First-principles data

When YPt₃Ge in P4mm is calculated with r²SCAN, the bulk modulus B_0 is 132 GPa.

We ran r²SCAN on NbNi₇ in Fm3̄m (remark: doubtful) and found that its bulk modulus B_0 is 218 GPa.

When In₅N₃As₂ in I4/mmm is calculated with PET-OMAD-S (machine-learned potential), the bulk modulus B_0 is 83 GPa.

When PbGe7 in P-4m2 is calculated with PBEsol, the bulk modulus B_0 is 59 GPa.

When SrHOBr in P63mc is calculated with SevenNet-0 (machine-learned potential), the bulk modulus B_0 is 32 GPa.

When Ag₂Al₂STe₃ in Pc (ordered P1 structure with 42% unlike-atom pairs) is calculated with PET-OMat-S (machine-learned potential), the bulk modulus B_0 is 43 GPa.

We ran PET-OMat-S (machine-learned potential) on FePt₄Zn in P4/mmm and found that its bulk modulus B_0 is 189 GPa.

We ran SevenNet-0 (machine-learned potential) on TaNi7 in Fm-3m and found that its bulk modulus B_0 is 211 GPa.

We ran PET-OMat-S (machine-learned potential) on MgHg3Se2Te2 in P3m1 and found that its bulk modulus B_0 is 37 GPa.

When ZnCd3SeTe3 in R3m is calculated with PET-OMAD-S (machine-learned potential), the bulk modulus B_0 is 43 GPa.

When MgHg₃SeSTe₂ in Cm is calculated with MACE-MPA-0 (machine-learned potential), the bulk modulus B_0 is 36 GPa.

We ran PET-OMat-S+D3(BJ) (machine-learned potential) on OsO₄ in I4̄2m and found that its bulk modulus B_0 is 11 GPa.

When V₃Nb₇ in C2/m is calculated with PBEsol, the bulk modulus B_0 is 182 GPa.

We ran MACE-MPA-0 (machine-learned potential) on Cd₇S₅Se₂ in C2/m and found that its bulk modulus B_0 is 65 GPa.

We ran PBEsol on Fe₂Pd₉Bi in I4/mmm (ordered I4/mmm structure with 67% unlike-atom pairs) (remark: not the ground state) and found that its bulk modulus B_0 is 182 GPa.

We ran PET-OMAD-S (machine-learned potential) on CuCdHgGaTe₄ in I4̄ and found that its bulk modulus B_0 is 47 GPa.

We ran PBEsol on Gd₂Li₂In in P4/mbm and found that its bulk modulus B_0 is 37 GPa.

When Zr₅Zn₄Al in P4/mmm is calculated with r²SCAN (remark: doubtful: the result may have an error that comes from the set-up or the analysis), the bulk modulus B_0 is 99 GPa.

We ran rVV10 on FeNbF₆ in Fm3̄m and found that its bulk modulus B_0 is 81 GPa.

When Zr3Se2Te4 in P-3m1 is calculated with HSE06+D3(BJ), the bulk modulus B_0 is 38 GPa.

We ran HSE06 on CoSnAl₂ in Cmcm and found that its bulk modulus B_0 is 119 GPa.

When TiNi₆Ge in P4/mmm is calculated with PET-OMat-S (machine-learned potential), the bulk modulus B_0 is 191 GPa.

We ran PBEsol on Cs₂SnClBr₅ in I4mm and found that its bulk modulus B_0 is 11 GPa.

When HfZrTi2V2Ru2 in P-4m2 (on the lattice of HfZrTi2Mn2Ru2) is calculated with r²SCAN (remark: doubtful), the bulk modulus B_0 is 198 GPa.